TaIr2RuSi2 (I4mm) by LDA (remark: doubtful: it includes the strain energy of another functional's geometry) => energy relative to the composition-weighted average of TaRu₃Si₂ and TaIr₃Si₂ in their P4/mmm forms -86.67 meV atom⁻¹